We ran DFT-PBEsol on NbP2Ta (space group Pc) (+3% biaxial strain in the (001) plane, other dimensions held) and found that its E_strain is 42.25 meV/atom and its average in-plane stress (tensile positive) is 13.87 GPa.
When Al2MgO4 (space group Imma) (-1.2% biaxial strain in the (010) plane) is calculated with rigid-ion Morse (force field), the E_strain is 3.648 meV/atom and the average in-plane stress (tensile positive) is -5.386 GPa.
We ran MACE-MPA-0 (machine-learned potential) on Sn3S2Se (space group P-3m1) (+1.8% shear strain between [0001] and [1-100]) and found that its E_strain is 0.882 meV/atom and its shear stress component is 0.606 GPa.
When Co8IrRh (space group P3m1) (+1.5% biaxial strain in the (0001) plane, other dimensions held) is calculated with MACE-MPA-0 (machine-learned potential), the E_strain is 9.025 meV/atom and the average in-plane stress (tensile positive) is 7.777 GPa.
We ran DFT-PBE on Ba3HfO9Sn2 (space group P4/mmm) (-3% biaxial strain in the (001) plane) and found that its E_strain is 28.27 meV/atom and its average in-plane stress (tensile positive) is -10.71 GPa.
We ran DFT-PBEsol on BiGeSbTe4 (space group C2/m) (-0.8% biaxial strain in the (001) plane) and found that its E_strain is 1.014 meV/atom and its average in-plane stress (tensile positive) is -0.580 GPa.
When α-quartz GeO2 (-0.75% uniaxial strain along [11-20]) is calculated with rigid-ion Morse (force field), the E_strain is 0.117 meV/atom and the stress along the uniaxial loading direction (positive for tension) is -0.305 GPa.
When Ba3O9Sn2Ti (space group P4/mmm) (-1.6% biaxial strain in the (100) plane) is calculated with DFT-PBEsol, the E_strain is 7.900 meV/atom and the average in-plane stress (tensile positive) is -5.740 GPa.
When HfNbCr2Mo4 (space group P4/mmm) (+1% uniaxial strain along [001]) is calculated with PET-OMat-S (machine-learned potential), the E_strain is 1.178 meV/atom and the stress along the uniaxial loading direction (positive for tension) is 2.371 GPa.
When Cd5Ga3 (space group Pmmm) (+2% biaxial strain in the (010) plane) is calculated with PET-MAD-S 1.6 (machine-learned potential), the E_strain is 2.919 meV/atom and the average in-plane stress (tensile positive) is 1.072 GPa.
When delafossite CuInO2 (space group R-3m) (+1.6% biaxial strain in the (11-20) plane) is calculated with DFT-r2SCAN, the E_strain is 5.845 meV/atom and the average in-plane stress (tensile positive) is 4.410 GPa.
When SnGeTe2 (space group Cm) (+2.25% biaxial strain in the (001) plane, other dimensions held) is calculated with DFT-PBE, the E_strain is 6.325 meV/atom and the average in-plane stress (tensile positive) is 1.373 GPa.
When α-quartz SiO2 (space group P3121) (-2% biaxial strain in the (0001) plane) is calculated with PBE+D3(BJ), the E_strain is 3.220 meV/atom and the average in-plane stress (tensile positive) is -1.953 GPa.
We ran GFN1-xTB (tight binding) on AlGa2In3P6 (space group Cm) (+2% uniaxial strain along [100]) and found that its E_strain is 3.074 meV/atom and its stress along the uniaxial loading direction (positive for tension) is 2.061 GPa.
When a 2D slab of Ge2S5SbSc (+1% uniaxial strain along a shortest lattice vector) is calculated with DFT-PBE, the E_strain is 0.000 meV/atom and the uniaxial stress (tension positive) is 1.186 N/m.
When In4S3Te3 (space group Cm) (-3% biaxial strain in the (100) plane, other dimensions held) is calculated with MACE-MPA-0+D3(BJ) (machine-learned potential), the E_strain is 16.33 meV/atom and the average in-plane stress (tensile positive) is -3.518 GPa.
We ran DFT-PBE on Sn4S5SeTe2 (space group Cm) (+1.5% biaxial strain in the (010) plane) and found that its E_strain is 1.648 meV/atom and its average in-plane stress (tensile positive) is 0.619 GPa.
When Au3Cu5Sb8 (space group P-3m1) (-2% biaxial strain in the (0001) plane) is calculated with MACE-MPA-0 (machine-learned potential), the E_strain is 5.883 meV/atom and the average in-plane stress (tensile positive) is -2.116 GPa.
When Cd3Hg2S3Se2 (space group R3m) (-1% biaxial strain in the (0001) plane) is calculated with DFT-PBE, the E_strain is 1.480 meV/atom and the average in-plane stress (tensile positive) is -0.858 GPa.
When BaO6SrTi2 (space group Fm-3m) (-4.5% biaxial strain in the (001) plane) is calculated with PET-OMAD-S (machine-learned potential), the E_strain is 62.59 meV/atom and the average in-plane stress (tensile positive) is -20.24 GPa.
When ilmenite-type LiNbO3 (+1.2% biaxial strain in the (0001) plane) is calculated with DFT-PBEsol, the E_strain is 3.091 meV/atom and the average in-plane stress (tensile positive) is 3.700 GPa.
When La2Ni5Cu5 (space group Amm2) (-3% biaxial strain in the (001) plane) is calculated with PET-OMat-S (machine-learned potential), the E_strain is 15.98 meV/atom and the average in-plane stress (tensile positive) is -5.954 GPa.
We ran optB86b-vdW on Al5Cu (space group P-3m1) (-1.5% uniaxial strain along [0001]) (remark: doubtful) and found that its E_strain is 2.093 meV/atom.
When orthorhombic BaO3Pb (+1% uniaxial strain along [100]) is calculated with DFT-PBEsol, the E_strain is 0.645 meV/atom and the stress along the uniaxial loading direction (positive for tension) is 1.528 GPa.
When Ba2CaO12SrTi4 (space group I4/mmm) (-1% biaxial strain in the (110) plane) is calculated with r2SCAN+rVV10, the E_strain is 2.870 meV/atom and the average in-plane stress (tensile positive) is -3.869 GPa.
When Ni3O4 (space group Fd-3m) (+1.2% shear strain between [001] and [110]) is calculated with CHGNet 0.3.0 (machine-learned potential), the E_strain is 0.111 meV/atom and the shear stress component is 0.372 GPa.
When Ga2InMn3Ni6 (space group P-3m1) (+1.2% biaxial strain in the (0001) plane) is calculated with MACE-MPA-0 (machine-learned potential), the E_strain is 3.439 meV/atom and the average in-plane stress (tensile positive) is 3.504 GPa.
When RbZn4As3 (space group P4/mmm) (-1.5% biaxial strain in the (001) plane) is calculated with PET-OMat-S (machine-learned potential), the E_strain is 2.248 meV/atom and the average in-plane stress (tensile positive) is -0.980 GPa.
We ran DFT-PBE on Ge8Si7Sn (space group Cm) (+2.4% biaxial strain in the (100) plane, other dimensions held) (remark: doubtful) and found that its E_strain is 13.69 meV/atom.
We ran MS2 on CGe3Si4 (space group P-43m) (-1.5% uniaxial strain along [111]) (remark: doubtful: it includes the strain energy of another functional's geometry) and found that its E_strain is -0.449 meV/atom.
We ran PET-OMat-S (machine-learned potential) on BiFe2LaO6 (space group R3) (-1.6% biaxial strain in the (0001) plane) and found that its E_strain is 6.461 meV/atom and its average in-plane stress (tensile positive) is -5.154 GPa.
We ran Stillinger-Weber (force field) on S3Se2Zn5 (space group R3m) (+2.4% uniaxial strain along [1-100], other dimensions held) and found that its E_strain is 4.621 meV/atom and its stress along the uniaxial loading direction (positive for tension) is 2.921 GPa.